Simulation summary

We ran CCSD(T)//ωB97X-D3(BJ) on the gas-phase dissociative electron attachment e⁻ + W(O)H → WH⁻ + O (remark: not checked against measurements; some of this molecule's thresholds have a large triples correction) and found that its thermochemical threshold energy at 0 K is 6.16 eV.
When the dipolar dissociation (DD) channel e⁻ + SiH2I2 → I⁻ + [SiH2I]⁺ + e⁻ (gas phase) is calculated with r2SCAN-D4//ωB97X-D3(BJ) (remark: not checked against measurements), the thermochemical threshold energy at 0 K is 7.75 eV.
When the reaction APTES → Si(OEt)2(C3H8N)* + OEt* (APTES = (3-aminopropyl)triethoxysilane) on bare W(110) slab (lateral cell area 1.13 nm², under 10 Pa of gas) is calculated with transition-state theory on rev-vdW-DF2//r2SCAN+rVV10 (remark: this method missed its lab check on sticking probabilities), the log10 of the reverse rate constant in s⁻¹ (250 °C) is 3.1 and the log10 of the reaction probability per collision (250 °C) is 0.0.
We ran r2SCAN ΔSCF on r2SCAN+rVV10 geometries on a surface Rh atom (bonded to H and 9 Rh; level with the adsorbate-free surface's top heavy atom; one of 3 alike) beside the adsorbed product of the step N2H4 → NHNH2* + H* (N2H4 dissociates at a bond to H) on Rh(111) (clean surface) (adsorption density 1.01 nm⁻²) (remark: the product may have lower forms) and found that its core-level Rh 3d5/2 binding energy (from the Fermi level, calibrated to one measured line) is 306.83 eV, its core-level Rh 3d5/2 binding-energy shift (relative to the substrate's own line) is -0.39 eV, its initial-state part of the Rh 3d5/2 shift (relative to the substrate's own line) is -0.44 eV and its final-state (screening) part of the Rh 3d5/2 shift (relative to the substrate's own line) is 0.05 eV.
When one impact of a neutral 6.8 eV Xe atom on bare (111) face of Pt (θ_i = 45° from the normal, impact parameters b_1 = 1.09 Å and b_2 = 1.00 Å (both top-layer Pt), T_s = 0 K, depth = 0 at the topmost host atom, negative above) is calculated with r2SCAN molecular dynamics (remark: one trajectory, not a mean), the kinetic energy of the projectile (at 1.3 fs) is 6.85 eV, the kinetic energy of the projectile (at 24 fs) is 6.89 eV, the kinetic energy of the projectile (at 44.4 fs) is 6.91 eV, the kinetic energy of the projectile (at 64.9 fs) is 6.78 eV, the kinetic energy of the projectile (at 85.7 fs) is 6.34 eV and the kinetic energy of the projectile (at 107.9 fs) is 4.50 eV.
When the gas-phase reaction [CuCl]2 → 2 CuCl is calculated with ωB97M-V//PBE0-D3(BJ) (remark: not checked against measurements), the dissociation enthalpy at 298 K is 207.2 kJ/mol, the Gibbs energy of reaction at 298 K and 1 bar is 166 kJ/mol, the Gibbs energy of reaction at 500 K and 1 bar is 137 kJ/mol and the Gibbs energy of reaction at 700 K and 1 bar is 109 kJ/mol.
When a Ti atom occupying an In lattice site (Ti_In) in zinc-blende InSb in F-43m (dopant-favourable growth limit, (Δμ_Ti, Δμ_In) = (-0.98, -0.21) eV with respect to the elements) is calculated with r2SCAN+rVV10 with HSE06 band edges (remark: an unsure finite-size correction; not checked against measurements), the formation energy with Fermi level at valence band top (charge +1) is 1.27 eV, the formation energy with Fermi level at valence band top (charge 0) is 1.54 eV, the formation energy with Fermi level at valence band top (charge -1) is 2.20 eV and the formation energy with Fermi level in mid gap is 1.45 eV.
When an O atom (bonded to 2 In and 2 Zn; 3.75 Å from the defect) at an O vacancy (charge +2; the missing O was bonded to 2 In and 1 Zn; nearest metals Zn at 2.0 Å, In at 2.4 Å, In at 2.5 Å, In at 3.4 Å and In at 3.5 Å) in amorphous In-Ga-Zn oxide (In:Ga:Zn = 5:1:3) is calculated with HSE06 on r2SCAN geometries (remark: such values missed their lab check; a learned potential made the glass), the quadrupole coupling C_Q of ¹⁷O is -2.25 MHz.
When an isolated pair of neutral Cd and Ir atoms (lowest electronic state found, classical scattering by the repulsive part of the potential, Cd striking Ir at rest, by laboratory energy) is calculated with scalar-relativistic r2SCAN (remark: not checked against measurements), the nuclear stopping cross section (at 158 eV) is 403 eV Å², the nuclear stopping cross section (at 475 eV) is 792 eV Å², the nuclear stopping cross section (at 1585 eV) is 1530 eV Å² and the nuclear stopping cross section (at 4754 eV) is 2610 eV Å².
When a N atom occupying an As lattice site (N_As) in zinc-blende InAs is calculated with DD-RSH-CAM (remark: this method missed its lab check), the only stable charge is 0.00 e.
When MgCp2 adsorbed on a free monolayer of MoS2 (coverage 0.72 per nm², intact) is calculated with r2SCAN+rVV10 (remark: not checked against measurements), the adsorption energy (negative if bound) is -0.52 eV.
When CHNHC adsorbed on the Ru (10-11) facet is calculated with rev-vdW-DF2, the shortest bond from adsorbate C to surface Ru is 2.07 Å, the shortest bond from adsorbate N to surface Ru is 2.24 Å, the longest C-N bond length within the adsorbate is 1.46 Å, the N-H bond length within the adsorbate is 1.03 Å and the C-H bond length within the adsorbate is 1.10 Å.